trigonal SnZr₂Te₃Se₃ (No. 156) by rev-vdW-DF2 -> density of states within about 0.2 eV of the Fermi energy 0.266 states/eV per atom
NbMoAgAl5 (Pmm2) by r²SCAN+SOC -> density of states within about 0.2 eV of the Fermi energy 0.311 states/eV per atom
Ti₂InN MAX phase by PBEsol+SOC -> density of states within about 0.2 eV of the Fermi energy 0.558 states/eV per atom
hexagonal CaInSn (No. 194), under an applied pressure of 2 GPa by PBEsol+D3(BJ)+SOC -> density of states within about 0.2 eV of the Fermi energy 0.348 states/eV per atom
tetragonal Ga₂TeS (No. 123), under an applied pressure of 4 GPa by r²SCAN -> density of states within about 0.2 eV of the Fermi energy 0.314 states/eV per atom, average band velocity magnitude at E_F 9.465 10⁵ m/s
InTe2 (P-3m1), -0.5% biaxial strain in the (10-10) plane by HSE -> density of states within about 0.2 eV of the Fermi energy 0.490 states/eV per atom, average band velocity magnitude at E_F 8.380 10⁵ m/s
monoclinic TiCrNb₂C₄ (No. 12) by MS1 -> density of states within about 0.2 eV of the Fermi energy 0.252 states/eV per atom, spin polarisation of the electronic states near the Fermi level -16.56 %, largest atomic spin magnetic moment 2.195 μ_B
Mn2CoPb (F-43m), on the lattice of Mn2CoGe by rev-vdW-DF2+SOC (remark: doubtful) -> density of states within about 0.2 eV of the Fermi energy 1.199 states/eV per atom, largest atomic spin magnetic moment 2.960 μ_B, maximum absolute site-resolved orbital moment m_orb 0.085 μ_B
tetragonal IrCu₇ (No. 123), shear strain of +5.4% between the [100] and [001] directions by vdW-DF-C09 -> density of states within about 0.2 eV of the Fermi energy 0.451 states/eV per atom
tetragonal Hg₃SnSe₂Te₂ (No. 123) by LAK -> density of states within about 0.2 eV of the Fermi energy 0.345 states/eV per atom
orthorhombic Mg₃Sn₅ (No. 47), constrained to the In₃Sn₅ lattice by r²SCAN (remark: doubtful) -> density of states within about 0.2 eV of the Fermi energy 0.421 states/eV per atom
tetragonal PdRuSi₂ (No. 99), constrained to the NiPdSi₂ lattice by HSE -> density of states within about 0.2 eV of the Fermi energy 0.412 states/eV per atom, average band velocity magnitude at E_F 3.109 10⁵ m/s